Calculated properties

compound  case  functional  remark  core-level Ru 3d5/2 binding energy (from the Fermi level, calibrated to one measured line) [eV]  core-level Ru 3d5/2 binding-energy shift (relative to the substrate's own line) [eV]
Ru(0001), with a quarter layer of O in hcp hollows (2×2)  surface Ru atom (bonded to 9 Ru, and to C of the adsorbate; 1.1 Å below the adsorbate-free surface's top heavy atom) beside reacted CF2 (split into CF (on Ru) and F (on Ru)), coverage 0.99 per nm²  RPBE ΔSCF on r²SCAN+rVV10 geometries  its lab check passed, but had no case like this; other products may be lower  279.64  -0.36